{"compound": "calcite-type FeCO3", "system": "collinear AFM, moments changing sign from one (0001) plane to the next", "method": "PBEsol", "magnetization M [μ_B/atom]": 0.00}